{"compound": "single Al adatom at a B-type step on Al(111) with Ge in every other edge site", "method": "DFT-PBEsol", "remark": "the adatom is metastable, as it's lower once it enters or rearranges the surface; the added element's arrangement is assumed", "E_step − E_terrace (adatom at the lower step edge) [eV]": -0.591}